DFT results

| compound | space group | theory | remark | formation enthalpy [eV/atom] |
|---|---|---|---|---|
| VCo | Cmmm | RPA@r²SCAN | doubtful: it includes the strain energy of another functional's geometry | -0.07 |